Computed values

Calculations on a (11-20)-oriented BaOsF6 surface (space group R-3, #148) (slab thickness = 7.5 Å) with AM05 yield a max. atomic spin moment ms of 1.424 μ_B. With HSE06, we obtain for ordered Mg0.2Zn0.8S0.6Te0.4 (space group R3m, #160) a volume of 24 Å3/atom. Calculations on a (010)-oriented Sr2Sc2O5 surface (space group C2/m, #12) (slab thickness = 6.2 Å) with r2SCAN+rVV10 yield an electron affinity of 1.1 eV. With r²SCAN, we obtain for Rb2Pt3Se4 (space group Fmmm, #69) a unit-cell edge length a of 6.598 angstrom, a b-axis lattice constant of 11.36 angstrom and a unit-cell edge length c of 13.39 angstrom. With HISS, we obtain for a (101)-oriented PdNi2Al3 surface (space group P4/mmm, #123) (slab thickness = 13.8 Å) an E_vac − EF of 4.4 eV. With HSE06, we obtain for a (110)-oriented SrCaAuAl surface (space group Amm2, #38) (slab thickness = 9.4 Å) a N(E) within ~0.2 eV of EF of 0.604 states/eV per atom. With HSE06, we obtain for the (110) surface of Pt4Ni (space group I4/m) (4.3 Å film) (remark: doubtful: it includes the strain energy of another functional's geometry) an E_surf of 2.1 J m-2. With PBEsol, we obtain for LaCu2InO4 (space group P-3m1, #164) a harmonic mean of the directional hole effective masses of 1.892 m_e, a modulus of rigidity (Hill average) of 23.17 GPa, an aggregate Young's modulus Y (VRH) of 65.06 GPa, a single-crystal elastic constant C11 of 141.8 GPa and a single-crystal elastic constant C12 of 77.98 GPa. With HSE06, we obtain for a neutral tin vacancy defect in ordered MgSn0.5Si0.5N2 (space group P2221, #17) (32-atom simulation cell) an average outward movement of the atoms coordinating the defect site of 0.191 angstrom and a maximum atomic displacement in the host lattice of 0.220 angstrom. Calculations on the (11-20) surface of ZnHfN2 (space group P3m1) (8.1 Å film) with HSE06 yield a mean nearest-neighbor separation of 1.966 angstrom, a film thickness measured between the outermost atomic centers of 6.908 angstrom and a minimum nearest-neighbour distance of 1.850 angstrom. With PBEsol, we obtain for MgSc4PtCu2 (space group R-3m) (remark: without LO-TO splitting) a highest-frequency Γ mode without LO–TO splitting of 298 cm⁻¹. With LDA, we obtain for hexagonal GeSb4Te7 (space group P-3m1) a calculated largest gap near EF of 0.234 eV and a calculated energy separation between the highest filled and lowest empty states of 0.234 eV. Experimentally, GeSb4Te7 (amorphous) has an optical gap of 0.5 eV (film, optical transmission). Calculations on palladium at the copper position in AgCu2PS4 (space group Pmn21, #31) (12.5% Pd-doped) with HSE06 (remark: doubtful) yield a calculated largest gap near EF of 1.138 eV. Calculations on a (010)-oriented ordered In0.4Al0.6P0.6As0.4 surface (space group Cm, #8) (slab thickness = 6.1 Å) with PBEsol yield a calculated minimum direct energy gap of 0.694 eV. With HSEsol, we obtain for La2NiPtO6 (space group C2/m, #12) (remark: not the ground state) a calculated largest gap near EF of 3.289 eV, a calculated energy separation between the highest filled and lowest empty states of 3.289 eV and a max. atomic spin moment ms of 1.715 μ_B. Calculations on ZrIrAlGa (space group Cmc21, #36) with r²SCAN yield a calculated density of 9.406 g/cm3, a mean nearest-neighbor separation of 2.586 angstrom, a unit-cell edge length a of 4.188 angstrom, a b-axis lattice constant of 9.734 angstrom, a unit-cell edge length c of 6.586 angstrom and a mean separation ⟨d⟩ between gallium and its 12 closest neighbors of 2.893 angstrom. Calculations on a (10-10)-oriented BaY3Ru surface (space group P63/mmc, #194) (slab thickness = 20.2 Å) with r2SCAN+rVV10+SOC yield an E_vac − EF of 2.8 eV. With HSE06, we obtain for a neutral Pd-on-Ge antisite in PtPd4InGe (space group P4/mmm) (28-atom cell) a N(E) within ~0.4 eV of EF of 0.438 states/eV per atom. Calculations on a neutral tellurium vacancy defect (site 1 of 2) in La6Bi2AsTe3 (space group P-1, #2) (36-atom simulation cell) with r²SCAN yield an average outward movement of the atoms coordinating the defect site of 0.020 angstrom and a maximum atomic displacement in the host lattice of 0.053 angstrom. With r2SCAN+rVV10, we obtain for a (110)-oriented CoNi4 surface (space group I4/m, #87) (slab thickness = 11.6 Å) (remark: doubtful: it includes the strain energy of another functional's geometry) an E_surf of 3.0 J m-2. With GFN1-xTB (tight binding), we obtain for a neutral germanium vacancy defect (site 1 of 4) in Ge2Si5 (space group Cm, #8) (42-atom simulation cell) a calculated energy separation between the highest filled and lowest empty states of 0.000 eV. Calculations on antimony at the tin position (next to 3 Ge and 1 Sn) in Sn3Ge5Si4 (space group Cm, #8) (substituted fraction x = 1/9) with PBEsol (remark: doubtful) yield a ΔE_sub of 0.3 eV. Calculations on a nanosheet of ordered Hf0.5Ti0.5PtSe4 (space group C2, #5) (N = 2 layers) with rev-vdW-DF2 yield a calculated minimum direct energy gap of 0.744 eV. With MS-B86bl, we obtain for OsRuFe2P4 (space group Pm, #6) a volume of 12 Å3/atom.